Crystal, Space group, Case, Method, Remark, κel at 300 K from the Wiedemann–Franz relation [W/(m K)], κ_lat [W/(m K)], Isotopically pure lattice thermal conductivity [W/(m K)], Phonon thermal conductivity for a grain size of 100 nm [W/(m K)], Lattice contribution to the thermal diffusivity [mm²/s], CV/V [MJ/(m³ K)], Anharmonic phonon line width in % of frequency (heat-capacity-weighted average)
Mo2GaC MAX phase, P63/mmc, at 300 K, r2SCAN, "metallic, and in good metals electrons carry most of the heat; the lattice part leaves out scattering by electrons, so may be too high", 23, 8.6, 9.4, 6.7, 3.3, 2.63, 1.0